Simulation summary

LAK ΔSCF on r2SCAN geometries run on non-crystalline InGaZnO4 formed by cooling at 270 kelvin per picosecond, O atom (neighbours Ga at 1.84 Å (which has 4 O), In at 2.07 Å (5 O), In at 2.17 Å (5 O)), defect-free, quenched sample 1 (remark: not checked against measurements; a learned potential made the glass) finished: O 1s XPS binding energy shift vs. the mean over O atoms in the defect-free film = -0.09 eV
r2SCAN ΔSCF run on amorphous In2O3, O atom (neighbours In at 2.15 Å (which has 6 O), In at 2.18 Å (5 O), In at 2.24 Å (4 O), In at 2.42 Å (5 O); 2.91 Å from the defect) at an O vacancy holding one H (charge +1; as H on metal; the missing O was bonded to 3 In; nearest metals In at 1.9 Å, In at 2.0 Å, In at 2.9 Å, In at 3.6 Å and In at 3.7 Å) (remark: not checked against measurements; a learned potential made the glass; without the cell's charged background, about 0.2 eV higher per unit of positive charge) finished: O 1s XPS binding energy shift vs. the mean over O atoms in the defect-free film = 0.31 eV
r2SCAN ΔSCF on HSE06 geometries run on non-crystalline HfO2 layer over a non-crystalline SiO2 underlayer, O atom (bonded to 3 Hf at 2.04 to 2.16 Å; 1.8 Å from the defect's centre; 3.4 Å into the amorphous HfO2 from the interface) at an O vacancy (charge +2; 2.7 Å into the amorphous HfO2 from the interface) in a stack (remark: atoms' shifts narrowly missed their lab check; one small model of the interface; includes a wider rearrangement of the stack) finished: EB(O 1s, with defect) − EB(O 1s, same atom without defect) = 0.83 eV
r2SCAN ΔSCF run on hexagonal La2O3 (No. 164), V_O-V_La associate, charge -1, on the O site with 4 La at 2.37 to 2.45 Å, atom: O with 3 La at 2.28 to 2.33 Å, 2.5 Å from the defect (remark: such values missed their lab check) finished: oxygen 1s core-electron binding energy minus its value at the same site in the defect-free lattice = -0.51 eV, O 1s core-level binding energy shift relative to the average over O sites in the perfect crystal = -0.38 eV, initial-state term of ΔEB(O 1s) (defective minus perfect crystal, same site) = -0.48 eV, core-hole screening component of the oxygen 1s XPS chemical shift vs. the same crystallographic site in the defect-free crystal = -0.03 eV
PBEsol ΔSCF on HSE06 geometries run on non-crystalline ZrO2 layer over a non-crystalline Al2O3 underlayer, O atom (bonded to 3 Zr at 2.08 to 2.31 Å; 5.2 Å from the defect's centre; 4.5 Å into the amorphous ZrO2 from the interface) at an O vacancy (charge +1; spin moment 1 μB; 1.7 Å into the amorphous ZrO2 from the interface) in a stack (remark: atoms' shifts narrowly missed their lab check; one small model of the interface; the mean of any spin-split line; includes a wider rearrangement of the stack; the carrier is trapped on other atoms nearby) finished: O 1s BE shift (reference: mean peak position inside the amorphous ZrO2, defect absent) = 0.21 eV
PBEsol ΔSCF on HSE06 geometries run on Si(001)–Si4O5N2 interface, O atom (bonded to 2 Si at 1.61 to 1.62 Å with an angle of 148°; 3.0 Å from the defect's centre; 2.6 Å into the amorphous Si4O5N2 from the interface) at an N dangling bond (backed by two Si) with S in place of the N (charge 0; 4.8 Å into the amorphous Si4O5N2 from the interface) in a stack (remark: atoms' shifts narrowly missed their lab check; one small model of the interface) finished: EB(O 1s, with defect) − EB(O 1s, same atom without defect) = 0.05 eV, ΔEB^initial(O 1s) vs. the same atom without the defect = 0.15 eV, final-state contribution to the O 1s core-level shift relative to the same atom without the defect = -0.10 eV
HSE06 ΔSCF on r2SCAN+rVV10 geometries run on pristine monoclinic HfO2(001), O atom (bonded to C, and to Hf of the surface; accepting an H bond from O) of intact adsorbed acetylacetone (enol), coverage 0.95 per nm² (remark: not checked against measurements; the surface is metastable, as it has a lower form; at best metastable, as a reacted form is lower; a bond of the surface opens) finished: O 1s BE shift (ref. C-bonded O in Hacac gas) = 0.18 eV
PBEsol ΔSCF on r2SCAN+rVV10 geometries run on clean RuAl(110), O atom (bonded to Mo, and to Al and Ru of the surface) of intact adsorbed MoO2Cl2, coverage 1.00 per nm² (remark: not checked against measurements; partly dissociated, with a bond stretched by over 18%; at best metastable, as a reacted form is lower) finished: O 1s BE shift (after adding the work function of the surface without adsorbates, reference: O attached to Mo in MoO2Cl2 vapor) = -3.28 eV
PBEsol ΔSCF on r2SCAN+rVV10 geometries run on F-terminated Si(100)-(2×1) (one F per dimer atom), O atom (in C2H4O2; bonded to H and C) of reacted acetic acid (inserted into a surface Si-Si bond), coverage 0.85 per nm² (remark: not checked against measurements; other products may be lower) finished: O 1s core-level shift with respect to the O atom bound to H and C in gaseous AcOH = -1.01 eV
r2SCAN ΔSCF run on amorphous phase of In-Ga-Zn-O with 1:3:6 cation stoichiometry, O atom (neighbours Zn at 1.86 Å (which has 3 O), Zn at 2.00 Å (4 O), Zn at 2.03 Å (4 O), In at 2.17 Å (5 O); 2.91 Å from the defect) at an O vacancy holding one H (charge +1; as H on metal; the missing O was bonded to 1 In and 2 Zn; nearest metals Zn at 1.9 Å, In at 2.1 Å, Zn at 2.4 Å, Zn at 3.0 Å and Zn at 3.0 Å) (remark: not checked against measurements; a learned potential made the glass; without the cell's charged background, about 0.2 eV higher per unit of positive charge) finished: O 1s XPS binding energy shift vs. the mean over O atoms in the defect-free film = 0.60 eV
PBEsol ΔSCF on r2SCAN+rVV10 geometries run on hydroxylated α-Al2O3(0001) surface with 15.3 bridging OH groups per nm², O atom (bonded to C; accepting 2 H bonds from O) of intact adsorbed CF3COOH, coverage 0.73 per nm² (remark: not checked against measurements; partly dissociated, with a bond stretched by over 18%) finished: O 1s binding energy shift relative to O bonded to C in gas-phase CF3COOH = -2.76 eV
PBEsol ΔSCF on r2SCAN geometries run on junction of amorphous HfO2 and amorphous SiO2 between TiN(001) slabs with its oxygen content raised by 1.7 atoms per square nanometer, added O atom (bonded to 4 Ti at 1.89 to 1.91 Å; 3.2 Å into the electrode from the electrode's outer plane against the amorphous HfO2) at interstitial O (3.2 Å into the electrode from the electrode's outer plane against the amorphous HfO2) in a stack (remark: atoms' shifts narrowly missed their lab check; one small model of the interface; the shift's zero is unsure by a few tenths of an eV; includes this model's interface dipole) finished: O 1s binding energy shift with respect to the average in defect-free amorphous HfO2 at 3–5.5 Å from the metal = -0.53 eV, initial-state component of the O 1s CLS vs. the mean line in defect-free a-HfO2 at 3–5.5 Å from the metal = 0.28 eV, final-state contribution to the O 1s core-level shift relative to the average line 3 to 5.5 Å from the metal in defect-free amorphous HfO2 = -0.81 eV